Computed values

Compound & System & Functional & Remark & Result \\
\hline
vacant O site in amorphous Ga–Zn oxide (Ga:Zn = 1:2) & N = 156 atoms, sample 3, E$_{F}$ − E$_{CBM}$ = 0, with respect to ½O$_{2}$ & r2SCAN & a learned potential made the glass; not checked against measurements; corrected for the glass's own relaxation & sum of the lowest formation energy and the long-range migration barrier, charge +2 4.28 eV \\
interstitial H in amorphous In-Ga-Zn oxide (In:Ga:Zn = 1:3:2) & 168-atom sample no. 4, Fermi level at the conduction band minimum, against ½H2 & HSE06 (relaxed in HSE06) & a learned potential made the glass; the activation energy is too high, to judge by measurements & sum of the lowest formation energy and the long-range migration barrier, charge +1 0.62 eV \\
H interstitial in low-density amorphous InGaZnO$_{4}$ (5.53 g/cm³) & N = 168 atoms, sample 6, E$_{F}$ − E$_{CBM}$ = 0, with respect to ½H$_{2}$ & r2SCAN & a learned potential made the glass; the activation energy is too high, to judge by measurements & sum of the lowest formation energy and the long-range migration barrier, charge +1 0.33 eV \\
interstitial H in amorphous In-Ga-Zn oxide (In:Ga:Zn = 1:4:1) & 174-atom sample no. 4, Fermi level at the conduction band minimum, against ½H2 & HSE06 (relaxed in HSE06) & a learned potential made the glass; the activation energy is too high, to judge by measurements & sum of the lowest formation energy and the long-range migration barrier, charge +1 0.68 eV \\
vacant O site in amorphous In–Zn oxide (In:Zn = 2:1) & N = 168 atoms, sample 4, E$_{F}$ − E$_{CBM}$ = 0, with respect to ½O$_{2}$ & HSE06 (relaxed in HSE06) & a learned potential made the glass; not checked against measurements & sum of the lowest formation energy and the long-range migration barrier, charge +2 2.46 eV \\
vacant O site in amorphous In–Zn oxide (In:Zn = 5:1) & N = 174 atoms, sample 3, E$_{F}$ − E$_{CBM}$ = 0, with respect to ½O$_{2}$ & HSE06 (relaxed in HSE06) & a learned potential made the glass; not checked against measurements; corrected for the glass's own relaxation & sum of the lowest formation energy and the long-range migration barrier, charge +2 2.40 eV \\
H_i defect in amorphous In-Ga oxide, cation ratio In:Ga = 1:2 & N = 180 atoms, sample 8, E$_{F}$ − E$_{CBM}$ = 0, with respect to ½H$_{2}$ & HSE06 (relaxed in HSE06) & a learned potential made the glass; the activation energy is too high, to judge by measurements & sum of the lowest formation energy and the long-range migration barrier, charge +1 0.75 eV \\
O vacancy in amorphous In–Ga–Zn–O with a cation ratio In:Ga:Zn of 2:1:1 & N = 171 atoms, sample 3, E$_{F}$ − E$_{CBM}$ = 0, with respect to ½O$_{2}$ & r2SCAN & a learned potential made the glass; not checked against measurements & sum of the lowest formation energy and the long-range migration barrier, charge +2 2.91 eV \\
interstitial H in amorphous Ga-Zn oxide (Ga:Zn = 1:1) & 162-atom sample no. 4, Fermi level at the conduction band minimum, against ½H2 & HSE06 & a learned potential made the glass; the activation energy is too high, to judge by measurements & sum of the lowest formation energy and the long-range migration barrier, charge +1 0.94 eV \\
vacant O site in amorphous In$_{2}$O$_{3}$ & N = 180 atoms, sample 6, E$_{F}$ − E$_{CBM}$ = 0, with respect to ½O$_{2}$ & DD-PBE0 & a learned potential made the glass; not checked against measurements; the highest saddle's energy is only estimated; corrected for the glass's own relaxation & sum of the lowest formation energy and the long-range migration barrier, charge +2 2.92 eV \\
an O vacancy in amorphous In-Zn oxide (In:Zn = 1:5) & 150-atom sample no. 5, Fermi level at the conduction band minimum, against ½O2 & DD-PBE0 & a learned potential made the glass; not checked against measurements; the highest saddle's energy is only estimated & sum of the lowest formation energy and the long-range migration barrier, charge +2 4.22 eV \\
an O vacancy in amorphous In-Ga-Zn oxide (In:Ga:Zn = 2:3:1) & 174-atom sample no. 8, Fermi level at the conduction band minimum, against ½O2 & DD-PBE0 & a learned potential made the glass; not checked against measurements; corrected for the glass's own relaxation & sum of the lowest formation energy and the long-range migration barrier, charge +2 4.18 eV \\
H at an interstitial site in amorphous In-Ga-Zn oxide (In:Ga:Zn = 10:1:1 at. ratio) & N = 177 atoms, sample 1, E$_{F}$ − E$_{CBM}$ = 0, with respect to ½H$_{2}$ & DD-PBE0 & a learned potential made the glass; the activation energy is too high, to judge by measurements; the highest saddle's energy is only estimated & sum of the lowest formation energy and the long-range migration barrier, charge +1 0.16 eV \\
H_i defect in amorphous In-Zn oxide, cation ratio In:Zn = 1:1 & N = 162 atoms, sample 4, E$_{F}$ − E$_{CBM}$ = 0, with respect to ½H$_{2}$ & r2SCAN & a learned potential made the glass; the activation energy is too high, to judge by measurements; corrected for the glass's own relaxation & sum of the lowest formation energy and the long-range migration barrier, charge +1 -0.24 eV \\
H at an interstitial site in amorphous In-Ga-Zn oxide (In:Ga:Zn = 1:1:2 at. ratio) & N = 162 atoms, sample 5, E$_{F}$ − E$_{CBM}$ = 0, with respect to ½H$_{2}$ & HSE06 & a learned potential made the glass; the activation energy is too high, to judge by measurements & sum of the lowest formation energy and the long-range migration barrier, charge +1 0.27 eV \\
vacant O site in amorphous In–Ga oxide (In:Ga = 1:5) & N = 180 atoms, sample 8, E$_{F}$ − E$_{CBM}$ = 0, with respect to ½O$_{2}$ & r2SCAN & a learned potential made the glass; not checked against measurements & sum of the lowest formation energy and the long-range migration barrier, charge +2 3.91 eV \\
O vacancy in amorphous In–Ga–Zn–O with a cation ratio In:Ga:Zn of 5:1:6 & N = 162 atoms, sample 1, E$_{F}$ − E$_{CBM}$ = 0, with respect to ½O$_{2}$ & DD-PBE0 & a learned potential made the glass; not checked against measurements; the highest saddle's energy is only estimated & sum of the lowest formation energy and the long-range migration barrier, charge +2 3.19 eV \\
an O vacancy in amorphous In-Ga oxide (In:Ga = 1:1) & 180-atom sample no. 3, Fermi level at the conduction band minimum, against ½O2 & HSE06 & a learned potential made the glass; not checked against measurements; the highest saddle's energy is only estimated; corrected for the glass's own relaxation & sum of the lowest formation energy and the long-range migration barrier, charge +2 3.45 eV \\
O vacancy in amorphous In–Ga–Zn–O with a cation ratio In:Ga:Zn of 5:1:3 & N = 168 atoms, sample 4, E$_{F}$ − E$_{CBM}$ = 0, with respect to ½O$_{2}$ & HISS & a learned potential made the glass; not checked against measurements; the highest saddle's energy is only estimated; corrected for the glass's own relaxation & sum of the lowest formation energy and the long-range migration barrier, charge +2 4.44 eV \\
interstitial H in amorphous In-Ga-Zn oxide (In:Ga:Zn = 2:2:1) & 168-atom sample no. 7, Fermi level at the conduction band minimum, against ½H2 & HSE06 & a learned potential made the glass; the activation energy is too high, to judge by measurements & sum of the lowest formation energy and the long-range migration barrier, charge +1 0.31 eV \\
vacant O site in amorphous In–Ga oxide (In:Ga = 3:1) & averaged across samples, E$_{F}$ at the CBM, relative to half the O$_{2}$ energy & HSE06 (relaxed in HSE06) & a learned potential made the glass; not checked against measurements & sum of the lowest formation energy and the long-range migration barrier, charge +2 2.79 eV \\
vacant O site in amorphous Ga–Zn oxide (Ga:Zn = 1:5) & N = 150 atoms, sample 5, E$_{F}$ − E$_{CBM}$ = 0, with respect to ½O$_{2}$ & HSE06 & a learned potential made the glass; not checked against measurements & sum of the lowest formation energy and the long-range migration barrier, charge +2 4.62 eV \\
vacant O site in amorphous Ga–Zn oxide (Ga:Zn = 2:1) & N = 168 atoms, sample 2, E$_{F}$ − E$_{CBM}$ = 0, with respect to ½O$_{2}$ & r2SCAN & a learned potential made the glass; not checked against measurements & sum of the lowest formation energy and the long-range migration barrier, charge +2 4.59 eV \\
interstitial H in amorphous Ga-Zn oxide (Ga:Zn = 5:1) & 174-atom sample no. 8, Fermi level at the conduction band minimum, against ½H2 & DD-PBE0 & a learned potential made the glass; the activation energy is too high, to judge by measurements & sum of the lowest formation energy and the long-range migration barrier, charge +1 1.78 eV \\
H at an interstitial site in amorphous In-Ga-Zn oxide (In:Ga:Zn = 4:2:3 at. ratio) & N = 168 atoms, sample 3, E$_{F}$ − E$_{CBM}$ = 0, with respect to ½H$_{2}$ & HISS & a learned potential made the glass; the activation energy is too high, to judge by measurements; corrected for the glass's own relaxation & sum of the lowest formation energy and the long-range migration barrier, charge +1 0.49 eV \\
H_i defect in amorphous In-Ga oxide, cation ratio In:Ga = 2:1 & N = 180 atoms, sample 8, E$_{F}$ − E$_{CBM}$ = 0, with respect to ½H$_{2}$ & HSE06 & a learned potential made the glass; the activation energy is too high, to judge by measurements & sum of the lowest formation energy and the long-range migration barrier, charge +1 0.14 eV \\
O vacancy in amorphous In–Ga–Zn–O with a cation ratio In:Ga:Zn of 2:1:2 & N = 161 atoms, sample 5, E$_{F}$ − E$_{CBM}$ = 0, with respect to ½O$_{2}$ & HSE06 & a learned potential made the glass; not checked against measurements; corrected for the glass's own relaxation & sum of the lowest formation energy and the long-range migration barrier, charge +2 3.20 eV \\
an O vacancy in amorphous Ga2O3 & 180-atom sample no. 8, Fermi level at the conduction band minimum, against ½O2 & HISS & a learned potential made the glass; not checked against measurements; the highest saddle's energy is only estimated & sum of the lowest formation energy and the long-range migration barrier, charge +2 6.82 eV \\
H at an interstitial site in amorphous In-Ga-Zn oxide (In:Ga:Zn = 2:1:3 at. ratio) & N = 162 atoms, sample 4, E$_{F}$ − E$_{CBM}$ = 0, with respect to ½H$_{2}$ & HISS & a learned potential made the glass; the activation energy is too high, to judge by measurements; the highest saddle's energy is only estimated & sum of the lowest formation energy and the long-range migration barrier, charge +1 0.28 eV \\